Tl3TiTa4 in #65 | DFT (PBEsol) | density: 15.22 g/cm³ | mean distance to the nearest neighbour: 2.868 Å | lattice constant a: 8.989 Å | lattice constant b: 9.122 Å | lattice constant c: 3.684 Å | mean distance from Ti to its 12 nearest neighbours: 2.968 Å
Y2C2Se in P-1, O substituting for C (site 2 of 2), 1 in 12 | OFR2 | substitution energy: -2.93 eV